[r²SCAN] PtCu3 in Fmmm, no. 69: DOS within ~0.4 eV of E_F = 0.364 states/eV per atom, modulus of rigidity (Hill average) = 56.73 GPa, isotropic Young's modulus in the Voigt–Reuss–Hill (VRH) scheme = 154.7 GPa, Poisson's ratio (Voigt–Reuss–Hill average) = 0.364, longitudinal wave velocity of the polycrystalline aggregate = 4.551 km/s, speed of sound (shear waves, polycrystal) = 2.107 km/s
[r²SCAN] Ta6CN2 in P-3m1, no. 164: DOS within ~0.4 eV of E_F = 0.386 states/eV per atom
[MACE-MPA-0 (machine-learned potential)] Hf3Zr3NiSb2 in P31m, no. 157, neutral Ni-on-Hf antisite defect (Ni_Hf), 27-atom cell, from the pure elements: defect formation energy = 1.04 eV
[mBEEF] Y3GeC (100) in Cmcm, no. 63, 3.7 Å film (remark: doubtful: the cells may differ in a second way, such as a distortion that only some of them made, so their differences needn't come from the stated change): work function φ = 2.72 eV